r²SCAN+rVV10 predicts that R-3 ZnSnF6(11-20) on Fm-3m CaO(100) has an ideal work of separation of 0.714 J m-2, a smallest cross-interface atomic separation of 1.97 Å and an interfacial dipole of 2.22 eV.
r²SCAN+rVV10 predicts that orthorhombic InS(010)/hexagonal WSe2(0001) has an ideal work of separation of 0.271 J m-2, a smallest cross-interface atomic separation of 3.47 Å and an interfacial dipole of 0.320 eV.
r²SCAN+rVV10 predicts that cubic Mg2Ge(110)/cubic BP(110) has an ideal work of separation of 1.57 J m-2, a smallest cross-interface atomic separation of 2.23 Å and an interfacial dipole of -1.23 eV.
r²SCAN+rVV10 gives P-31m CaSb2O6(11-20) on P2/c MgWO4(010) an ideal work of separation of 1.28 J m-2, a smallest cross-interface atomic separation of 1.95 Å and an interfacial dipole of 0.766 eV.
r²SCAN+rVV10 predicts that fcc Co(100)/cubic LuS(100) has an ideal work of separation of 2.20 J m-2, a smallest cross-interface atomic separation of 2.47 Å and a work function of Co minus that of LuS of 2.20 eV.
r²SCAN+rVV10 gives cubic BaZrO3(110)/cubic ZnGa2O4(110), fit 2 an ideal work of separation of 2.66 J m-2, a smallest cross-interface atomic separation of 1.91 Å and an interfacial dipole of -1.36 eV.
r²SCAN+rVV10 gives cubic SrZrO3(100)/InSe(0001) (P-6m2) an ideal work of separation of 0.351 J m-2, a smallest cross-interface atomic separation of 3.05 Å and an interfacial dipole of 0.186 eV.
r²SCAN+rVV10 predicts that P-3m1 SiTe2(10-10) on Im-3m W(111) has an ideal work of separation of 3.08 J m-2, a smallest cross-interface atomic separation of 2.48 Å and a work function of SiTe2 minus that of W of 0.467 eV.
r²SCAN+rVV10 predicts that half-Heusler LiZnN(110)/cubic BaSnO3(110), fit 2 has an ideal work of separation of 1.58 J m-2, a smallest cross-interface atomic separation of 1.78 Å and an interfacial dipole of -0.389 eV.
r²SCAN+rVV10 predicts that tetragonal InGaP2(100) [zincblende (110)]/cubic Na2Se(111), fit 2 has an ideal work of separation of 0.417 J m-2, a smallest cross-interface atomic separation of 2.68 Å and an interfacial dipole of 1.89 eV.
r²SCAN+rVV10 predicts that Fm-3m Al(111) on Cmc21 Zn2PN3(100) (remark: this method failed a lab check: work of separation) has an ideal work of separation of 1.60 J m-2.
r²SCAN+rVV10 predicts that F-43m BeSe(110) on P63/mmc MoSe2(0001) has an ideal work of separation of 0.233 J m-2, a smallest cross-interface atomic separation of 3.56 Å and an interfacial dipole of -0.0706 eV.